Calculated properties

Task: estimate the BEEF-vdW result for the (110) surface of BaScAuTe3 [Cmcm] (8.3 Å film).
Answer: theoretical smallest direct gap 1.155 eV

Task: estimate the rev-vdW-DF2 result for a sheet of CdCl2 [R-3m] (2 layers).
Answer: ionization energy 8.12 eV

Task: estimate the r2SCAN meta-GGA result for KRb2TiCl6 [R-3].
Answer: volume 30.2 Å³ per atom

Task: estimate the DFT (PBEsol) result for In at the Mg position in intermetallic CaMgCu [P2$_1$/c, No. 14] (site fraction 1/8).
Answer: substitution energy -0.66 eV